Task: estimate the HISS result for interstitial C near the interface of nitrided SiO2 on 4H-SiC(11-20) (7.3 Å into the 4H-SiC from interface 2, bonded to 1 C + 2 Si at charge +2, bonded to 1 C + 3 Si at charge -2) (remark: one site in one model; the same calculation in HSE06 missed its lab check).
Answer: effective correlation energy U for defect charge q = +1 0.72 eV, effective correlation energy U for defect charge q = 0 1.40 eV and effective correlation energy U for defect charge q = -1 0.17 eV